r2SCAN+rVV10 gives monoclinic BiHg<sub>4</sub>Se<sub>2</sub>Cl<sub>5</sub> in P2<sub>1</sub>/c, #14 (remark: without LO-TO splitting) a highest optical phonon frequency at Γ of 297 cm-1. HSE06 hybrid DFT predicts that rhombohedral Zn<sub>3</sub>Si<sub>2</sub>S<sub>3</sub> in R3m, #160 has a computed minimum vertical gap between the valence and conduction bands of 1.14 eV.